r2SCAN+rVV10 run on α-cristobalite SiO2(101) with 4.9 Si-H per nm², band of the Si-H stretch of SiH bonded to three O (8 modes per cell), 1.6 nm² supercell (remark: such values missed their lab check in r2SCAN+rVV10) finished: mean harmonic wavenumber weighted by IR intensity = 2298 cm⁻¹, anharmonic frequency (Morse estimate) = 2221 cm⁻¹, vibrational wavenumber in the harmonic approximation with hydrogen exchanged for deuterium = 1654 cm⁻¹
RPBE at r2SCAN's lattice run on beta-Si3N4, N vacancy neighboring a H interstitial, charge -2, Cs symmetry, local vibrational mode: the only one, mainly a stretch of Si-H finished: harmonic vibrational frequency = 1848 cm⁻¹
r2SCAN+rVV10 run on (2×1)-reconstructed Si(100) surface with each dimer atom capped by a single H, band of the antisymmetric deformation of CH3 bonded to Si (6 modes per cell) at the reacting site after the step Si-H* + SiMe3(NMe2) → Si-SiMe3* + HNMe2, 1.2 nm² supercell (remark: the product may have lower forms) finished: mean harmonic wavenumber weighted by IR intensity = 1436 cm⁻¹, vibrational wavenumber in the harmonic approximation with hydrogen exchanged for deuterium = 1037 cm⁻¹